Calculated properties

crystal, space group, system, theory, H − H(I41/a) [meV/atom]
HfSnO4, Cmmm, at 8 GPa, DFT (PBEsol), 11.58